Computed values

At the r²SCAN level, Au8In2Sb in P-1, no. 2 shows a mean Bader charge (Au) of -0.30 e, a mean Bader charge (In) of 0.88 e and a mean Bader charge (Sb) of 0.60 e. At the r²SCAN level, YScPt2Ga4 in Amm2, no. 38 shows a volume of 17.6 Å³ per atom. According to r²SCAN, Hf2TaGe6 in C222 has a mean Bader basin volume (Hf) of 14.0 Å³, a mean Bader basin volume (Ta) of 15.8 Å³ and a mean Bader basin volume (Ge) of 18.2 Å³. According to r²SCAN, Au3In2Ga in C2/c, no. 15 has a states at Fermi level with spin-orbit coupling of 0.39 per eV per atom. According to r2SCAN+rVV10, SrCuMnTe3 in Cmcm, no. 63 has a magnetisation of 0.30 T and a spin polarisation at Fermi level of 77 %. At the r2SCAN+rVV10 level, Tl3Pb2BiSe6 in C2/m, no. 12 shows a wavelength (dip in reflectance) of 680 nm and a reflectance (dip in reflectance) of 32 %. According to r2SCAN+rVV10, Cs2Rb3TlCl6 in C2/m, no. 12 has an electrons per atom (filled shells, Cs 5p) of 6.0, a band centre from the valence band top (filled shells, Cs 5p) of -6.39 eV, an electrons per atom (filled shells, Rb 4p) of 6.0, a band centre from the valence band top (filled shells, Rb 4p) of -8.83 eV, an electrons per atom (filled shells, Tl 6s) of 1.9 and a band centre from the valence band top (filled shells, Tl 6s) of -2.91 eV. At the r²SCAN level, Ni5Pt4Cu in C2/m, no. 12 shows a states at Fermi level with spin-orbit coupling of 0.93 per eV per atom and a cohesive energy with spin-orbit coupling of 4.83 eV/atom. At the r2SCAN+U level, Na2NiInF7 in Pnma shows a calculated least direct gap of 4.41 eV. At the r²SCAN level, W2Ga2Al7 in C2/m, no. 12 shows a unscreened plasma energy of free electrons of 3.47 eV, a least unscreened plasma energy over polarisations of 2.42 eV, a lowest plasmon of 17.77 eV, a sunlight absorbed by an opaque piece of 49 %, a daylight through a 10 nm film of 20 % and a width of hyperbolic range of 0.00 eV. According to r²SCAN, La2CoCu in P4/mmm, no. 123 has a field gradient Vzz (La) of -1.35 ×10²¹ V/m², a field gradient's asymmetry (La) of 0.00, a quadrupole coupling size (La) of 6.71 MHz, a highest NQR line (La) of 1.44 MHz, a field gradient Vzz (Co) of -0.40 ×10²¹ V/m² and a field gradient's asymmetry (Co) of 0.00. At the r²SCAN level, Ba3Pb2PaO9 in P-3m1, no. 164 shows an energy of formation of -2.56 eV per atom.